DFT results

GFN1-xTB (tight binding) predicts that ordered Si3.5Ge0.5C3 (Cm) (external pressure of 2 GPa) has an atomic volume of 12.8 A^3/atom.
PBE+U gives La2TiMnO6 (P4/mmm) an electronic DOS in a window of about ±0.2 eV centered on the Fermi energy of 0.305 states/eV per atom, a spin polarization ratio near the Fermi energy of -18.60 % and a largest atomic spin magnetic moment of 4.071 μB.
DFT (PBEsol) predicts that chalcopyrite AgInSe2 (I-42d) (at 3 GPa) has a theoretical band gap Eg of 0.00 eV. In the lab, AgInSe2 (I-42d) at ambient pressure shows a band gap of 1.18 eV.
DFT-LDA predicts that HfSi2O6 (C222) (remark: doubtful: it includes the strain energy of another functional's geometry) has an E_form of -3.15 eV per atom.
DFT (PBE) predicts that zinc blende AlSb ((001) biaxial strain, ε = +2%) has a min. optical phonon freq. at Γ (imag. as negative) of 294.3 cm-1.
DFT (PBEsol) gives Fe3CoMn3 (Cm) ((100) biaxial strain, ε = +1%) (remark: doubtful) a theoretical band gap Eg of 0.00 eV.
DFT (PBEsol) predicts that Co4N (Pm-3m) (under uniaxial strain of +2.4% in the [111] direction) has an atomic volume of 10.0 A^3/atom.
PET-OMat-S (machine-learned potential) predicts that Ni7Si4 (P-6m2) ((0001) biaxial strain, ε = -1.5%) has an energy relative to the unstrained structure of 6.781 meV/atom and an average in-plane stress (tensile positive) of -6.496 GPa.